Q: What does HSE give for a neutral vacant Se site (site 2 of 2) in KBiSe₂ in R3m (vs. pure elements, 28 atoms/cell) (remark: doubtful: it includes the strain energy of another functional's geometry)?
A: The E_f is 2.34 eV.

Task: estimate the r²SCAN result for a neutral Rh vacancy in Mg3TiRh4 in P4/mmm (32-atom cell).
Answer: average displacement of first-nearest-neighbor atoms away from the defect site -0.006 Å and maximum displacement of a host atom from its unrelaxed position 0.083 Å

Q: What does GGA-PBEsol give for a Ti dopant on a vanadium site (site 2 of 3) in ScV₃Ru₄ in P4/mmm (1-in-12 replacement)?
A: The electronic DOS in a window of about ±0.4 eV centered on the Fermi energy is 1.140 states/eV per atom.

Task: estimate the r²SCAN result for an Ag dopant on a Zn site in Y₂ZnAl in Fm3̄m (1-in-8 replacement).
Answer: lattice constant a 7.192 Å, average of the 8 shortest interatomic distances from the doping site 3.140 Å and relative change in volume per atom 0.471 %